Computed values

At the PET-MAD-S 1.6 (machine-learned potential) level, PbCdCs2I6 in Fm-3m shows a ΔH_f of -1.3 eV per atom.
At the WC level, A-site-ordered perovskite Mn4Cu3CaO12 shows a largest local magnetic moment (spin contribution) of 2.482 μB.
At the r²SCAN level, Mg3NiSi4O12 in C2 shows a largest local magnetic moment (spin contribution) of 1.720 μB.
According to GGA-PBEsol, SnZnCu2O4 in P-3m1 (at 2 GPa) has a net spin moment of 0.0 μB per atom.
At the GGA-PBE level, Ni8Ta9Ti13 in R3m shows a cell parameter a of 8.746 angstrom and a c lattice constant of 21.75 angstrom.
According to GGA-PBE, Hf4Al3C6 in P63/mmc has a DOS near E_F (about ±0.4 eV) of 0.083 states/eV per atom.
According to PET-OMat-S (machine-learned potential), Ni6CoMn in Pmm2 (+1.5% uniaxial strain along [001]) has a volume per atom of 11 Å³/atom.
According to GGA-PBEsol, a sheet of Sc2SeTe2 (remark: doubtful) has an electron affinity of 4.8 eV.
At the r²SCAN+rVV10 level, Ta4Fe2S5Se5 in Cm (spins ferromagnetic) shows a net spin moment of 0.2 μB per atom.
According to PET-OMat-S (machine-learned potential), Zn2As2O7 in C2/m (+2% biaxial strain in the (010) plane, other dimensions held) has an elastic strain energy of 7.289 meV/atom and an average in-plane stress (tensile positive) of 4.423 GPa.
At the r²SCAN level, Fe13Co3 in P4/mmm shows a DOS near E_F (about ±0.4 eV) of 0.494 states/eV per atom, a spin polarisation near the Fermi level of -46.57 % and a largest local magnetic moment (spin contribution) of 2.772 μB.
At the HSE06@PBE level, orthorhombic tridymite (silicon(IV) oxide) in C2221 (+1.5% biaxial strain in the (001) plane, other dimensions held) shows a theoretical band-gap energy of 7.4 eV. When unstrained SiO2 (amorphous, fused silica) is measured, the band gap is 8.9 eV.